First-principles data

Compound & Case & Method & Remark & k$_B$ T² d ln k$_{des}$/dT for the gaseous product at 250 °C [eV] & log10(k$_{des}$/s⁻¹) of the gaseous product at 250 °C \\
\hline
amorphous SiO$_2$ surface bearing 4.1 OH groups per nm² & reaction O-H* + Hf(NMe2)4 → O-Hf(NMe2)3* + HNMe2 (Hf(NMe2)4 = tetrakis(dimethylamido)hafnium) at a full inhibitor layer of butyltrihydroxysilane (bound by Si(nBu)(OH)3 + H* → SiC4H11O2* + H2O; 2.8 per nm²), less one molecule per cell,, supercell area 1.45 nm², p$_{gas}$ = 10 Pa & transition-state theory on optB88-vdW//r2SCAN+rVV10 & not checked against measurements; one patch of a glass that a learned potential made; the slab has a lower form; with estimated vibrations & 0.74 & 9.7 \\